DFT results

Within hybrid DFT (HSE06), Ta3ScO9 (P2_1/m) is found to have a calculated smallest direct gap of 5.03 eV and a calculated band gap including spin-orbit coupling of 4.90 eV. Within r2SCAN+U+rVV10, NiGeO3 (R-3) is found to have a calculated smallest direct gap of 3.81 eV. KGeON (Pca2_1) was studied in DFT (r2SCAN), where its ρ equals 3.87 g cm⁻³, its formation energy with respect to competing phases equals -66 meV/atom and its atomisation energy per atom equals 4.23 eV per atom. Within r2SCAN+rVV10, orthorhombic perovskite HfSrO3 (Pnma) is found to have an E_form of -3.71 eV per atom. Experiment gives it a formation enthalpy of -426.26 kcal/mol (298 K).